Crystal, Symmetry, System, Functional, Remark, Result
RhSi, Pnma, "interstitial H, under 1 bar of H2, if no compound forms", r2SCAN+rVV10 on rescaled r2SCAN geometries, not checked against measurements, log10 of the solubility in H atoms per host atom (100 °C) -12.2; log10 of the solubility in H atoms per host atom (400 °C) -8.3; log10 of the solubility in H atoms per host atom (800 °C) -6.4
Ta, Im-3m, "interstitial H atom, at 1 bar H2, assuming no compound formation", r2SCAN+rVV10 on rescaled r2SCAN geometries, "beyond the dilute limit, so only a formal value", log10 of the solubility in H atoms per host atom (100 °C) 3.5; log10 of the solubility in H atoms per host atom (400 °C) 0.7; log10 of the solubility in H atoms per host atom (800 °C) -0.6
NbC, Fm-3m, "interstitial H atom, at 1 bar H2, assuming no compound formation", r2SCAN+rVV10 on rescaled r2SCAN geometries, "not checked against measurements; the defect's cell may have distorted, which slightly raises its energy", log10 of the solubility in H atoms per host atom (100 °C) -29.7; log10 of the solubility in H atoms per host atom (400 °C) -17.8; log10 of the solubility in H atoms per host atom (800 °C) -12.3
MoP, P-6m2, "interstitial H atom, at 1 bar H2, assuming no compound formation", PBEsol on rescaled r2SCAN geometries, not checked against measurements, log10 of the solubility in H atoms per host atom (100 °C) -9.3; log10 of the solubility in H atoms per host atom (400 °C) -6.9; log10 of the solubility in H atoms per host atom (800 °C) -5.7
Co, P63/mmc, "interstitial H atom, 1 bar H2 atmosphere, ferromagnetic host, assuming solid solution only with no compound formed", RPBE, -, log10 of the solubility in H atoms per host atom (100 °C) -6.2; log10 of the solubility in H atoms per host atom (400 °C) -4.9; log10 of the solubility in H atoms per host atom (800 °C) -4.3
VSi2, P6222, "interstitial H atom, at 1 bar H2, assuming no compound formation", r²SCAN, not checked against measurements, log10 of the solubility in H atoms per host atom (100 °C) -16.8; log10 of the solubility in H atoms per host atom (400 °C) -11.0; log10 of the solubility in H atoms per host atom (800 °C) -8.3
Al3Sc, Pm-3m, "interstitial H, under 1 bar of H2, if no compound forms", RPBE on rescaled r2SCAN geometries, not checked against measurements, log10 of the solubility in H atoms per host atom (100 °C) -13.8; log10 of the solubility in H atoms per host atom (400 °C) -8.9; log10 of the solubility in H atoms per host atom (800 °C) -6.6
Ir, Fm-3m, "interstitial H atom, at 1 bar H2, assuming no compound formation", PBEsol on rescaled r2SCAN geometries, -, log10 of the solubility in H atoms per host atom (100 °C) -13.5; log10 of the solubility in H atoms per host atom (400 °C) -8.7; log10 of the solubility in H atoms per host atom (800 °C) -6.4
Ti2N, P42/mnm, "interstitial H atom, at 1 bar H2, assuming no compound formation", RPBE on rescaled r2SCAN geometries, not checked against measurements, log10 of the solubility in H atoms per host atom (800 °C) -2.4
NbAl3, I4/mmm, "interstitial H, under 1 bar of H2, if no compound forms", PBEsol on rescaled r2SCAN geometries, not checked against measurements, log10 of the solubility in H atoms per host atom (100 °C) -8.2; log10 of the solubility in H atoms per host atom (400 °C) -6.1; log10 of the solubility in H atoms per host atom (800 °C) -5.2
MoC, P-6m2, "interstitial H atom, at 1 bar H2, assuming no compound formation", r²SCAN, not checked against measurements, log10 of the solubility in H atoms per host atom (100 °C) -12.5; log10 of the solubility in H atoms per host atom (400 °C) -8.6; log10 of the solubility in H atoms per host atom (800 °C) -6.8
RuAl, Pm-3m, "interstitial H atom, at 1 bar H2, assuming no compound formation", PBEsol on rescaled r2SCAN geometries, not checked against measurements, log10 of the solubility in H atoms per host atom (100 °C) -6.5; log10 of the solubility in H atoms per host atom (400 °C) -4.9; log10 of the solubility in H atoms per host atom (800 °C) -4.1